compound & system & method & remark & BDE at 0 K [eV] \\
\hline
gas-phase dissociation TaPhF4 → TaF4 + Ph & - & ωB97M-V//ωB97X-D3(BJ) & not checked against measurements & 3.51 \\
gas-phase dissociation SrCp → Sr + Cp & - & r²SCAN-D4//ωB97X-D3(BJ) & not checked against measurements & 3.20 \\
dissociation of MnOBr$_{2}$ into MnOBr and Br in the gas phase & - & r²SCAN-D4//ωB97X-D3(BJ) & not checked against measurements & 2.99 \\
gas-phase dissociation CoCp2 → CoCp + Cp & - & ωB97M-V//ωB97X-D3(BJ) & not checked against measurements; a ground state's spin is unsure & 3.51 \\
gas-phase dissociation TeCl(OEt) → TeCl + OEt & - & PBE0-D3(BJ)//ωB97X-D3(BJ) & not checked against measurements; a structure keeps a stray imaginary mode & 2.07 \\
gas-phase dissociation IrMeF3 → IrMeF2 + F & - & ωB97M-V//ωB97X-D3(BJ) & not checked against measurements; a ground state's spin is unsure & 2.73 \\
dissociation of PH(OH) into P(OH) and H in the gas phase & - & CCSD(T)//ωB97X-D3(BJ) & not checked against measurements & 3.09 \\
reaction MoBr2(CO)2(g) → MoBr(CO)2(g) + Br(g) & - & PBE0-D3(BJ)//ωB97X-D3(BJ) & not checked against measurements; a ground state's spin is unsure & 3.48 \\
dissociation of ReOCl$_{2}$ into ReOCl and Cl in the gas phase & - & ωB97M-V//ωB97X-D3(BJ) & not checked against measurements & 4.30 \\
the gas-phase dissociation CH3CHFCH3 → CH3CFCH3 + H & parent molecule: 2-fluoropropane & B2GP-PLYP-D3(BJ)//ωB97X-D3(BJ) & not checked against measurements & 4.04 \\
gas-phase dissociation HfCp2Me2 → HfCpMe2 + Cp & - & r²SCAN-D4//ωB97X-D3(BJ) & not checked against measurements & 4.26 \\
dissociation of gaseous Sc(SH)$_{2}$ into Sc(SH) and SH & - & PBE0-D3(BJ)//ωB97X-D3(BJ) & not checked against measurements; a ground state's spin is unsure & 3.84 \\
reaction BHI2(g) → BI2(g) + H(g) & - & r²SCAN-D4//ωB97X-D3(BJ) & not checked against measurements & 4.07 \\
gas-phase dissociation InMeF2 → InF2 + CH3 & - & PBE0-D3(BJ)//ωB97X-D3(BJ) & not checked against measurements & 2.62 \\
dissociation of IrClBr into IrCl and Br in the gas phase & - & r²SCAN-D4//ωB97X-D3(BJ) & not checked against measurements; includes a large, rough spin-orbit shift & 3.69 \\
gas-phase dissociation BH2(NEt2) → BH(NEt2) + H & - & r²SCAN-D4//ωB97X-D3(BJ) & not checked against measurements & 4.29 \\
the gas-phase dissociation InCl2(NEt2) → InCl(NEt2) + Cl & - & B2GP-PLYP-D3(BJ)//ωB97X-D3(BJ) & not checked against measurements & 3.62 \\
dissociation of CrOF$_{3}$ into CrOF$_{2}$ and F in the gas phase & - & B2GP-PLYP-D3(BJ)//ωB97X-D3(BJ) & not checked against measurements; spin-contaminated & 2.92 \\
gas-phase dissociation TaO(OMe) → TaO + OCH3 & - & B2GP-PLYP-D3(BJ)//ωB97X-D3(BJ) & not checked against measurements & 4.62 \\
the gas-phase dissociation MoCl4(OH) → MoCl3(OH) + Cl & - & PBE0-D3(BJ)//ωB97X-D3(BJ) & not checked against measurements & 2.23 \\
gas-phase dissociation ZrF4(thf) → ZrF4 + THF & thf: tetrahydrofuran & B2GP-PLYP-D3(BJ)//ωB97X-D3(BJ) & not checked against measurements & 1.07 \\
gas-phase dissociation nPrNH2 → CH3CH2CH2NH + H & parent molecule: propylamine & PBE0-D3(BJ)//ωB97X-D3(BJ) & not checked against measurements & 4.04 \\
dissociation of gaseous RuH(CO)$_{4}$ into RuH(CO)$_{3}$ and CO & - & ωB97M-V//ωB97X-D3(BJ) & not checked against measurements & 1.26 \\
the gas-phase dissociation Ta(iPr)F4 → TaF4 + iPr & - & r²SCAN-D4//ωB97X-D3(BJ) & not checked against measurements & 2.57 \\
gas-phase dissociation Ga(EtCp)Me → GaMe + EtCp & - & ωB97M-V//ωB97X-D3(BJ) & not checked against measurements & 1.13 \\
gas-phase dissociation GeF4(py) → GeF3(py) + F & py: pyridine & r²SCAN-D4//ωB97X-D3(BJ) & not checked against measurements & 5.31 \\
gas-phase dissociation Se(NMe2)(OH) → Se(NMe2) + OH & - & B2GP-PLYP-D3(BJ)//ωB97X-D3(BJ) & not checked against measurements & 2.52 \\
the gas-phase dissociation Cu(hfac)(vtms) → Cu(vtms) + hfac & hfac: hexafluoroacetylacetonato, vtms: vinyltrimethylsilane & r²SCAN-D4//ωB97X-D3(BJ) & not checked against measurements & 5.37 \\
dissociation of SiH$_{2}$Br$_{2}$ into SiHBr$_{2}$ and H in the gas phase & - & B2GP-PLYP-D3(BJ)//ωB97X-D3(BJ) & not checked against measurements & 3.70 \\
dissociation of gaseous CH$_{2}$FCH$_{2}$ into CH$_{2}$F and CH$_{2}$ & parent molecule: 2-fluoroethyl radical & B2GP-PLYP-D3(BJ)//ωB97X-D3(BJ) & not checked against measurements & 4.22 \\
the gas-phase dissociation Ru(CO)(CNMe) → Ru(CO) + CNMe & CNMe: methyl isocyanide & ωB97M-V//ωB97X-D3(BJ) & not checked against measurements; unsure, as CCSD(T) disagrees; a ground state's spin is unsure & 1.50 \\
the gas-phase dissociation AlBr3(thf) → AlBr3 + THF & thf: tetrahydrofuran & B2GP-PLYP-D3(BJ)//ωB97X-D3(BJ) & not checked against measurements & 1.61 \\